Calculations on an O atom (neighbours Zn at 1.99 Å (which has 4 O), In at 2.13 Å (5 O), In at 2.19 Å (7 O), In at 2.37 Å (5 O); 2.57 Å from the defect) at an O vacancy holding two H (charge 0; as two H on metals; the missing O was bonded to 4 In; nearest metals In at 2.1 Å, In at 2.2 Å, In at 2.7 Å, In at 3.0 Å and In at 3.5 Å) in amorphous ternary oxide containing indium and zinc in a mole ratio of 2 to 1 with HSE06 ΔSCF on r2SCAN geometries (remark: not checked against measurements; a learned potential made the glass; the structure isn't a minimum in HSE06) yield a ΔBE(O 1s) relative to the O mean in the defect-free film of -0.68 eV.
Calculations on Br on O's site in wurtzite ZnO [P63mc] (charge +1, atom: O with 4 Zn at 1.93 to 1.98 Å, 3.3 Å from the defect) with PBEsol ΔSCF on r2SCAN geometries (remark: such values missed their lab check) yield an O 1s core-level shift (CLS) referenced to the ideal bulk crystal of 0.46 eV.
With PBEsol ΔSCF on r2SCAN geometries, we obtain for a Ti dopant on a La site in hexagonal La₂O₃ (charge +1, atom: O with 5 La at 2.43 to 2.81 Å, 3.5 Å from the defect) (remark: such values missed their lab check) an O 1s binding energy shift with respect to the corresponding site in the pristine bulk of -0.16 eV and an O 1s core-level shift with respect to the site-averaged pristine bulk value of -0.42 eV.
With r2SCAN ΔSCF, we obtain for an O atom (neighbours Ga at 1.88 Å (which has 5 O), Ga at 1.91 Å (5 O), Ga at 1.99 Å (5 O)) in amorphous Ga2O3 (defect-free, quenched sample 1) (remark: not checked against measurements; a learned potential made the glass) a ΔBE(O 1s) relative to the O mean in the defect-free film of -0.89 eV.
With r2SCAN ΔSCF, we obtain for a vacancy on the Mg sublattice next to a H interstitial in periclase (MgO) (charge -1, atom: O with 1 H at 0.99 Å and 5 Mg at 2.16 to 2.23 Å, 1.0 Å from the defect) (remark: such values missed their lab check) an O 1s core-level shift (CLS) referenced to the ideal bulk crystal of 1.97 eV, an initial-state term of ΔE_B(O 1s) (defective minus perfect crystal) of 1.50 eV and a screening contribution to the O 1s binding-energy shift with respect to the pristine crystal of 0.47 eV.
Calculations on an O atom (neighbours Ga at 1.91 Å (which has 3 O), Ga at 1.94 Å (4 O), Zn at 2.02 Å (4 O), Zn at 2.04 Å (5 O); 2.7 Å from the defect) at interstitial H (charge -1; as H on metal; nearest metals Ga at 1.6 Å, In at 2.4 Å, Zn at 2.9 Å, Ga at 2.9 Å and Ga at 3.0 Å) in amorphous mixed oxide of indium, gallium and zinc in the atomic proportions 1:3:6 with r2SCAN ΔSCF (remark: not checked against measurements; a learned potential made the glass; usually not the lowest form at this charge; without the cell's charged background, about 0.2 eV higher per unit of positive charge) yield a ΔBE(O 1s) relative to the O mean in the defect-free film of 0.77 eV.
Calculations on an O atom (bonded to 2 Hf at 1.97 to 2.01 Å with an angle of 140°; 4.3 Å into the monoclinic HfO2(010) from the electrode's outer plane) in a stack of m-HfO₂(010) with TiN(001) top and bottom electrodes with PBEsol ΔSCF on r2SCAN geometries (remark: atoms' shifts narrowly missed their lab check; one small model of the interface; the stack has a lower, rebuilt form; the shift's zero is unsure by a few tenths of an eV) yield an oxygen 1s binding energy minus its average over the monoclinic HfO₂(010) region 3 to 5.5 Å away from the metal of -0.43 eV, an O 1s core-level shift in the initial-state approximation, relative to the average for atoms 3 to 5.5 Å from the metal in monoclinic HfO₂(010) of -0.30 eV and an O 1s core-level shift (CLS), final-state part only, relative to the mean BE 3–5.5 Å from the metal in the monoclinic HfO₂(010) layer of -0.13 eV.
With r2SCAN ΔSCF, we obtain for an O atom (neighbours Ga at 1.82 Å (which has 4 O), In at 2.02 Å (5 O), Zn at 2.05 Å (4 O); 2.55 Å from the defect) at interstitial H (charge -1; as H on metal; nearest metals Zn at 1.7 Å, In at 2.0 Å, Zn at 2.1 Å, Ga at 2.7 Å and Ga at 3.4 Å) in a-InGaZnO₄ (cooling rate 270 K/ps) (remark: not checked against measurements; a learned potential made the glass; usually not the lowest form at this charge; without the cell's charged background, about 0.2 eV higher per unit of positive charge) a ΔBE(O 1s) relative to the O mean in the defect-free film of -0.08 eV.